InGaZnO4 with an amorphous structure, O atom (bonded to 2 In and 1 Zn; 3.31 Å from the defect) at an O vacancy (charge 0; the missing O was bonded to 2 In and 1 Ga; nearest metals In at 1.4 Å, Ga at 1.7 Å, In at 2.2 Å, Ga at 3.7 Å and Ga at 3.7 Å) by HSE06 on r²SCAN geometries (remark: such values missed their lab check; a learned potential made the glass) → ¹⁷O quadrupolar coupling constant C_Q 5.22 MHz